Computed values

According to hybrid DFT (HSE06), CuAg₃Hg₂Si₂Se₄Te₄ (C2, no. 5) (remark: doubtful: it includes the strain energy of another functional's geometry) has a ΔE_mix vs. Aem2 Cu₂HgSiSe₂Te₂ and Aem2 Ag₂HgSiSe₂Te₂ of -4.843 meV atom⁻¹.